compound, space group, method, volume [Å³ per atom]
C11H16Cu3N6OS3, P-1, r²SCAN+rVV10, 11.0
orthorhombic Ba₂Pd₃Ga, "Cmcm, #63", r2SCAN meta-GGA, 26.3
Heusler MgPd₂In, -, r2SCAN meta-GGA, 16.6
orthorhombic TlBa₂InO₅, "Ima2, #46", r2SCAN meta-GGA, 17.3